At the GFN1-xTB (tight binding) level, SnSi3C4 (P3m1) shows a lowest optical-branch frequency at the BZ center (negative for an imaginary mode) of 97.67 cm-1.
According to PET-OMat-S (machine-learned potential), Zr3CN2 (P-3m1) (+0.75% biaxial strain in the (11-20) plane) has a mean atomic volume of 13 A^3/atom.